* As<sub>4</sub>SO<sub>3</sub> [P1, no. 1]: r²SCAN+D3(BJ) volume per atom 18.7 Å3/atom
* WCuAl [P3<sub>1</sub>12, no. 151]: EAM (force field) volume per atom 15.5 Å3/atom
* TiCl<sub>2</sub> [Cm, no. 8]: r²SCAN+D3(BJ) volume per atom 18.9 Å3/atom
* Cs<sub>2</sub>Ga<sub>2</sub>As<sub>2</sub>O [C2/m, no. 12]: MACE-MPA-0 (machine-learned potential) volume per atom 27.9 Å3/atom
* Ba<sub>4</sub>N<sub>2</sub>ClI [C2/m, no. 12]: SevenNet-0 (machine-learned potential) volume per atom 30.5 Å3/atom
* Cs<sub>2</sub>InBr<sub>5</sub> [P4/mmm, no. 123]: r2SCAN volume per atom 41.6 Å3/atom
* MgPdAuZn [F-43m, no. 216]: r2SCAN volume per atom 15.5 Å3/atom
* Ba2MgCd [P4/mmm]: HSE06 volume per atom 40.7 Å3/atom